Computed values

| crystal | space group | system | method | remark | CBM effective mass [m_e] |
|---|---|---|---|---|---|
| BiSbSe₂Te | R3m, #160 | - | TPSS | - | 0.12 |
| BiScSb₂Se₂Te₄ | - | free-standing 2D crystal | GLLB-SC | - | 0.18 |
| Sr4H4Br3Cl | I4mm | - | PBE | - | 0.57 |
| ordered MgSi₀.₅Ge₀.₅O₃ | R3, #146 | - | PBE | - | 0.42 |
| ordered Cs₁.₅Rb₀.₅LiInCl₆ | R3m, #160 | - | PBEsol | - | 0.72 |
| ordered Ga₀.₄Al₀.₆P₀.₈As₀.₂ | Cm, #8 | - | revPBE | doubtful | 0.34 |
| ordered NaTa₀.₅Nb₀.₅S₃ | R3, #146 | - | PBE | - | 0.49 |
| ordered Mg₀.₅Zn₀.₅Se | P6₃mc, #186 | - | PBE+D3(BJ) | - | 0.13 |
| ordered AlAs₀.₅P₀.₂₅Sb₀.₂₅ | Pm, #6 | - | SCAN | - | 0.29 |
| Ga₄C₃ | R3̄m, #166 | - | PBE | doubtful: the gap is so narrow that the bands may be inverted | 0.21 |
| ordered MoS₁.₅Se₀.₅ | Pm, #6 | free-standing 2D crystal, 1 layer | LDA | - | 0.53 |
| Pb₃S₂Se | P3̄m1, #164 | - | LAK | doubtful | 0.19 |
| Li₃AlGa₂O₆ | C2/m, #12 | - | PBE+D3 | - | 0.22 |
| Hg₃Zn₃Se₃TeS₂ | P31m, #157 | - | r2SCAN+D3(BJ) | - | 0.06 |
| ordered Ge₀.₅Si₀.₅O₂ | P2₁/c, #14 | - | SCAN | - | 0.37 |
| Tl₂SnCl₆ | I4/mmm, #139 | - | r2SCAN+rVV10 | - | 0.43 |
| WSSe | P3̄m1, #164 | free-standing 2D crystal, 2 layers | WC | - | 0.58 |
| LiAlSiGeO₆ | C2, #5 | - | PBE | - | 0.47 |
| Mg2H4MoWO10 | P1 | - | r²SCAN | doubtful | 5.44 |
| ScInCd₂Al₂O₈ | Pm, #6 | - | r²SCAN | - | 0.34 |
| BaPbHfZrO6 | Pmmm | - | PBE | doubtful | 0.65 |
| ordered Zn₀.₅Cd₀.₅In₂S₄ | F4̄3m, #216 | - | revTPSS | - | 0.13 |
| Li₃NbTe₂S₂ | Cmm2, #35 | - | PBE | - | 1.34 |
| CdZn3S2Se2 | P3m1 | - | r²SCAN | - | 0.14 |
| ordered AlP₀.₂₅Sb₀.₅As₀.₂₅ | Cm, #8 | - | PBE | - | 0.36 |
| NbSeSBr₂ | Cm, #8 | - | rev-vdW-DF2 | doubtful | 1.44 |
| ordered WSe₁.₅S₀.₅ | Cm, #8 | - | optB88-vdW | doubtful | 0.47 |
| ordered Ga₀.₈Al₀.₂As | I4̄, #82 | - | PBEsol | - | 0.04 |
| PbTiCl₆ | R3, #146 | free-standing 2D crystal, 2 layers | LDA | - | 3.77 |
| RbAlHf₂S₆ | P4/mmm, #123 | - | PBE | doubtful: the gap is so narrow that the bands may be inverted | 0.57 |
| CrSiTe₃ | R3̄, #148 | free-standing 2D crystal, 1 layer | LDA | - | 0.61 |
| SnBiSbTe4 | R3m | - | rev-vdW-DF2 | doubtful: the gap is so narrow that the bands may be inverted | 0.11 |